Simulation summary

| compound | symmetry | method | density [g/cm³] | energy above competing phases [meV/atom] | cohesive energy [eV/atom] | states at Fermi level [per eV per atom] |
|---|---|---|---|---|---|---|
| Cu6O3Sn | R-3, #148 | r²SCAN | 7.78 | 143 | 4.09 | 0.19 |